When SrMoO3 [Imma] (+0.75% uniaxial strain along [001]) is calculated with LDA (remark: doubtful), the DOS near EF (about ±0.2 eV) is 0.387 states/eV per atom. We ran WC on intermetallic Pt3In [I4/mmm] (+1.6% uniaxial strain along [110]) and found that its DOS near EF (about ±0.2 eV) is 0.899 states/eV per atom and its average vF is 3.261 10⁵ m/s. We ran WC on TaMoCo4Al2 [P4/mmm] (+1.5% biaxial strain in the (001) plane) and found that its DOS near EF (about ±0.2 eV) is 0.761 states/eV per atom, its spin polarization around the Fermi energy is -17.14 % and its largest local magnetic moment (spin contribution) is 0.983 Bohr magnetons. When the titanium aluminum gallium carbide Ti4AlGaC2 [P-6m2] is calculated with r²SCAN, the DOS near EF (about ±0.2 eV) is 0.323 states/eV per atom. We ran r²SCAN on TiMn2Fe5 [I4/mmm] (-1.5% biaxial strain in the (001) plane) (remark: doubtful) and found that its DOS near EF (about ±0.2 eV) is 0.717 states/eV per atom, its spin polarization around the Fermi energy is -41.42 %, its largest local magnetic moment (spin contribution) is 3.551 Bohr magnetons, its elastic strain energy is 4.312 meV per atom and its direction-averaged in-plane stress σip (positive for tension) is -3.929 GPa. We ran rMS-RPBEl on cubic perovskite BaNbO3 [Pm-3m] (-1% biaxial strain in the (110) plane) and found that its DOS near EF (about ±0.2 eV) is 0.251 states/eV per atom, its elastic strain energy is 2.831 meV per atom and its direction-averaged in-plane stress σip (positive for tension) is -3.083 GPa. We ran SOGGA on intermetallic ZrCu2Sn [P63/mmc] and found that its DOS near EF (about ±0.2 eV) is 0.254 states/eV per atom. When intermetallic NbV3 [P4/nmm] is calculated with AM05, the DOS near EF (about ±0.2 eV) is 1.524 states/eV per atom.